[LDA] ordered Cs₀.₅Rb₀.₅CaBi (space group P4mm), neutral missing Cs atom (VCs), 24-atom supercell (remark: doubtful): net spin moment of the cell = 0.459 μB, largest spin moment on one atom = 0.093 μB
[PBEsol+D3] In₆Te₂Se₃S (space group P3m1), Sn substitutional on In (SnIn) (site 6 of 6), substitution level 1/18 (remark: doubtful): net spin moment of the cell = 0.334 μB, largest spin moment on one atom = 0.062 μB
[PBEsol+U] Ba₂CuWO₆ (space group I4/mmm), neutral missing Ba atom (VBa), 30-atom supercell (remark: doubtful: the run may have ended in a false, metastable or unconverged electronic or spin state): net spin moment of the cell = 0.002 μB, largest spin moment on one atom = 0.000 μB
[DD-r2SCANH] strontium orthostannate (space group P4₂/ncm), P substitutional on Sn (PSn), substitution level 1/4 (remark: doubtful): net spin moment of the cell = 0.500 μB, largest spin moment on one atom = 0.116 μB
[r2SCAN] ordered Mg₀.₅Cd₀.₂₅Zn₀.₂₅O (space group I4̄2m), Cu substitutional on Cd (CuCd), substitution level 1/8: net spin moment of the cell = 1 μB
[TASK] Rb₂N₃I (space group P4/mbm), Te substitutional on I (TeI), substitution level 1/8: net spin moment of the cell = 0.989 μB
[r2SCAN] Ni₅O₈ (space group C2/m), neutral missing O atom (VO) (site 1 of 3), 26-atom supercell (remark: not the ground state): net spin moment of the cell = 7.927 μB, largest spin moment on one atom = 1.591 μB
[r2SCAN-L] Sr3Ti2SnO9 (space group P-3m1), neutral Ti-on-Sr antisite (site 1 of 2), 30-atom cell: net spin moment of the cell = 2 μB, largest spin moment on one atom = 1.474 μB